Within RPBE//r²SCAN+rVV10, the reaction C5H5* + H* → CpH (ligand's removal by adsorbed hydrogen; following CpH → C5H5* + H*) on bare Cu(111) (0.88 nm² cell) (remark: not checked against measurements) is found to have a ΔE‡ of 1.01 eV, a reverse reaction barrier relative to the adsorbed product state of 0.74 eV and an overall energy barrier including desorption (largest rise from any state to a later one) of 1.01 eV. Within ωB97M-V without VV10//ωB97X-D3(BJ), gaseous Pd(NH2)(acac) (name: (acetylacetonato)(amido)palladium) (remark: not checked against measurements) is found to have a static isotropic electronic polarizability α_iso of 17.9 Å^3. Within rev-vdW-DF2//r²SCAN+rVV10, the ligand transfer F* + AlCl(CH3)2 → Cl* + AlF(CH3)2, which hands Cl to a top Ga atom (originally bonded to 3 F and 2 O; already with 1 Cl in place of as many F) on F-terminated β-Ga2O3(010) (11.6 F/nm²) (1.37 nm^2 surface supercell) (remark: not checked against measurements; the surface is metastable, as it has a lower form) is found to have a relative energy of the most stable bound configuration found, referenced to the separated reactants of -2.49 eV. inward diffusion of F at the Al-terminated γ-TiAl(110) surface (indices of the four-atom cell, the most weakly bound atom of an adsorbed layer of 10.2 F atoms/nm² (7 per cell), with the others left on the surface, from its most stable site up to 2.15 Å deep to that 2.15 to 5 Å deep) was studied in BEEF-vdW on rescaled rev-vdW-DF2 geometries (remark: not checked against measurements; metastable, as a structure with another adatom moved lies lower; a whole plane shifted sideways, so it may depend on the slab's size; not the effective barrier, as the route passes a lower minimum that would trap the atom), where its saddle-point energy relative to the initial site, ZPE not included equals 0.41 eV. Within LAK with a full core hole on r²SCAN geometries, an O atom (neighbours In at 2.03 Å (which has 5 O), In at 2.08 Å (3 O), In at 2.09 Å (5 O); 2.55 Å from the defect) at an O vacancy (charge 0; the missing O was bonded to 3 In; nearest metals In at 1.5 Å, In at 2.2 Å, In at 2.6 Å, In at 3.5 Å and Zn at 3.5 Å) in amorphous 5:1:6 indium-gallium-zinc oxide (broadened by 1 eV, energy scale aligned to the experimental peak of ZnO) (remark: such values missed their lab check; a learned potential made the glass; includes a lasting rearrangement of the glass) is found to have an oxygen K-edge XAS onset (0.25 Mb cross-section threshold) of 530.88 eV, an O K-edge XAS centroid (528–548 eV) of 538.65 eV, an energy of the 1st of 4 peaks in the oxygen K-edge X-ray absorption spectrum of 532.3 eV, a photon energy of O K-edge absorption peak 2 of 4 of 538.4 eV, a position of the 3rd of 4 oxygen K-edge X-ray absorption peaks of 540.7 eV and an O K-edge XAS peak position (4th of 4 peaks) of 543.5 eV. The reaction CH4(g) + H* → CH3* + H2(g) (exchange with a surface group; the two bonds swap partners) at a surface Si atom on 3C-SiC(001)-2×1:H (periodic surface cell, 1.52 nm²) was studied in RPBE//r²SCAN+rVV10 (remark: not checked against measurements), where its E_a from the adsorbed state equals 3.56 eV, its apparent barrier referenced to separated reactants equals 3.63 eV, its reverse reaction barrier relative to the adsorbed product state equals 3.00 eV and its overall energy barrier including desorption (largest rise from any state to a later one) equals 3.63 eV. Au on Ru's site in amorphous Ru70Ta30 (mean over sites) was studied in PBEsol on r²SCAN geometries (remark: not checked against measurements; a learned potential made the glass; only 2 sites gave a value; sites were chosen for an easy hop of the host's atom), where its E_b(solute–V_Ru), neighbouring pair, positive for attraction equals 0.30 eV and its vacancy-mediated migration barrier into an adjacent Ru vacancy equals 0.17 eV. Within r²SCAN on r²SCAN+rVV10 geometries, the reaction Sr-O + NH3 → Sr-NH2 + H-O of one molecule with one Sr-O bond in SrTiO3 in non-crystalline form (minimum over the sampled bonds of this type) (remark: the same calculation in r2SCAN+rVV10 missed its lab check on reaction energies; a learned potential made the glass; the search is unsure in glasses with a metal; the attacked bond doesn't fully break) is found to have an overall reaction energy from the free gas molecule and guest-free glass to the product (negative if downhill) of 0.41 eV. Within HSE06 on r²SCAN geometries, a Ga atom (neighbours O at 1.85, 1.88, 1.89, 1.97 and 2.04 Å; nearest metal Zn at 2.85 Å; 3.62 Å from the defect) at an O vacancy (charge +1; the missing O was bonded to 2 Ga and 1 Zn; nearest metals Ga at 1.6 Å, Zn at 1.8 Å, Ga at 3.1 Å, Zn at 3.3 Å and Ga at 3.5 Å) in amorphous gallium zinc oxide with an atomic Ga:Zn ratio of 2:1 (remark: a learned potential made the glass; this form is never the stable one in HSE06) is found to have a local s spin magnetization inside the PAW sphere of 0.002 electrons, an on-site p spin magnetisation within the PAW radius of 0.001 electrons and an on-site d spin population (PAW sphere) of 0.001 electrons. Within rev-vdW-DF2, CH3C(CH3)OH adsorbed on Pt(111) is found to have a net Bader charge of the adsorbate of 0.17 e, a ΔΦ (after minus before adsorption) at one adsorbate per 1.29 nm² of -0.59 eV and a maximum harmonic vibrational wavenumber of the adsorbate of 3460 1/cm. The band of the skeletal bend at CH bonded to two C and Mg (the lower in wavenumber of 2 such; 2 modes per cell) at the reacting site after the step O-SiMe3* + MgCp2 → O-Mg(C5H5)* + Si(C5H5)Me3 (earlier: SiMe3(NMe2) binds at O-H and loses NMe2 as HNMe2) on α-cristobalite SiO2(101) with 4.9 single silanols per nm² (1.6 nm² cell) was studied in PBEsol (remark: such values missed their lab check in r2SCAN+rVV10; the product may have lower forms), where its harmonic freq. (intensity-weighted avg.) equals 629 1/cm. CH2CHCHCH2 adsorbed on the Hf/N termination of HfN(100) was studied in r²SCAN+rVV10//rev-vdW-DF2 (remark: the same calculation in rev-vdW-DF2 missed its lab check), where its adsorption energy (negative values indicate binding) equals -2.96 eV and its formation energy w.r.t. CH4(g) + H2(g) equals 2.39 eV. Within LAK on r²SCAN geometries, an O atom (bonded to 3 In and 1 Zn; 3.16 Å from the defect) at an O vacancy holding two H (charge 0; as two H on metals; the missing O was bonded to 1 In and 2 Zn; nearest metals Zn at 2.0 Å, In at 2.1 Å, Zn at 2.3 Å, In at 3.4 Å and In at 3.4 Å) in amorphous indium zinc oxide with an atomic In:Zn ratio of 2:1 (remark: such values missed their lab check; a learned potential made the glass) is found to have a C_Q (e²qQ/h) of ¹⁷O of 2.80 MHz. Within ωB97X-D3(BJ), the product complex of the gas-phase abstraction Cu(iPr-amd) + O → Cu(CH3CH(CH3)NC(CH2)NCH(CH3)CH3) + OH (triplet; iPr-amd: N,N'-diisopropylacetamidinate) is found to have an entropy change from the isolated reactants at 298 K and 1 bar of -118.9 J/(mol K), a copper–oxygen interatomic distance for the additional bond joining the reactants of 1.79 Å, a Mayer bond order of the extra copper–oxygen bond connecting the two reactant fragments of 1.06, a sum of Hirshfeld atomic charges Σq over the fragment from reactant 1 of 0.50 e and a N_α − N_β on the first reactant fragment of 1.85. The Ta–Mg complex (TaHf–MgHf) in monoclinic HfO2 (energetically preferred configuration in each charge state) was studied in DD-r²SCAN (remark: not checked against measurements), where its ε(1-/2-) − E_v equals 5.50 eV, its linear pressure coefficient of ε(-1/-2) − E_VBM equals 28 meV/GPa and its shift per unit pressure of the (-1/-2) trap depth measured from the conduction band edge, E_C − E_T equals -21 meV/GPa. Within PBEsol ΔSCF on r²SCAN+rVV10 geometries, an O atom (in CH3O; bonded to C, and to 3 Zn of the surface) of the adsorbed product of the step OH* + MeOH → OMe* + H2O on ZnO(0001) (wurtzite, hydroxylated, 5.6 bridging OH/nm²) (θ = 0.92 nm⁻²) (remark: the slab has an unscreened polarization field; the slab's own field lowers the top's lines by roughly 0.2 eV against the substrate's; the product may have lower forms) is found to have an O 1s core ionization energy (relative to the vacuum level of the surface with no adsorbate, calibrated using one experimental peak) of 534.48 eV and a binding energy offset of the oxygen 1s photoemission peak from the substrate's own peak of 0.95 eV.